Computed values

DFT-r2SCAN predicts that Ga4SnAs2Se in I-42m (remark: without LO-TO splitting) has a highest phonon wavenumber at q = 0 (without LO–TO splitting) of 260 cm-1.
Experimentally, unstrained AlN (hexagonal, P63mc) has a band gap of 6.0 eV. DFT-HSE06 predicts that aluminium nitride (under +3% shear between [1$\bar{1}$00] and [11$\bar{2}$0]) has a computed minimum vertical band gap of 5.614 eV.
DFT-r2SCAN predicts that CoZn in Pm$\bar{3}$m has a ρ of 8.864 g/cm3, a ⟨d$_{NN}$⟩ of 2.473 Å, a unit-cell edge length a of 2.856 Å and a mean bond length between the Zn site and its 8 nearest neighbours of 2.473 Å.
PBEsol+SOC predicts that famatinite-type Cu$_{3}$AsSe$_{4}$ (+0.8% uniaxial strain parallel to [001]) has a mean density of states in a window of roughly ±0.2 eV centred on E$_{F}$ of 0.309 states/eV per atom.
rVV10 predicts that Sn$_{3}$Pt$_{2}$S$_{8}$Se$_{2}$ in P3m1 has an atomic volume of 22.4 A^3/atom.
DFT-r2SCAN predicts that ordered Zr$_{0.5}$Hf$_{0.5}$N in R$\bar{3}$m has an atomic volume of 11.8 A^3/atom.
GAM predicts that MgO2 in Pa-3 (-4.5% biaxial strain in the (001) plane) has a strain energy E$_{s}$ of 37.77 meV/atom and a direction-averaged in-plane stress σ$_{ip}$ (positive for tension) of -14.38 GPa.
DFT-HSE06 predicts that Hf$_{2}$TaInC in P4/mmm has an atomic volume of 17.6 A^3/atom.
PET-MAD-S 1.6 (machine-learned potential) predicts that ordered Cd$_{0.25}$Mg$_{0.5}$Zn$_{0.25}$Se$_{0.25}$Te$_{0.75}$ in Amm2 (remark: without LO-TO splitting) has a highest phonon wavenumber at q = 0 (without LO–TO splitting) of 278 cm-1.
DFT-r2SCAN predicts that Ga5PAsSb3 in R3m (on the lattice of In5PAsSb3) (remark: without LO-TO splitting) has a highest phonon wavenumber at q = 0 (without LO–TO splitting) of 272 cm-1.
r2SCAN+SOC gives HfTa2NbC4 in Pmm2 an atomic volume of 11.4 A^3/atom.
AM05 predicts that Mg$_{3}$Pd$_{6}$Ag$_{2}$Au in C2/m ((001) biaxial strain, ε = +1.6%) has a computed E$_{gap}$ of 0.00 eV.